DFT results

With DFT (r2SCAN), we obtain for Li_Zn in Sr-Au-Zn compound SrAu₃Zn₂ [No. 191] (x_Li = 16.7%) an a-axis length of 5.818 angstrom, a unit-cell parameter c of 4.101 angstrom, a mean dopant-site bond length (CN = 6) of 2.661 angstrom and a relative change in volume per atom of -0.291 %. Calculations on Sb_Se (site 2 of 5) in Zn₂Cd₆Se₅Te₃ [No. 156] (1 out of 15) with AM05 (remark: doubtful) yield a total spin moment per cell of 0.369 μB and a highest spin magnetic moment among all atomic sites of 0.105 μB. With r2SCAN+rVV10, we obtain for NbMoC₂ (niobium molybdenum carbide) [No. 189] a computed bandgap energy of 0.00 eV. With HSEsol, we obtain for the (110) surface plane of Y₂ZrAs₃ (yttrium zirconium arsenide) [No. 139] (film thickness 11.3 Å) a computed bandgap energy of 0.00 eV.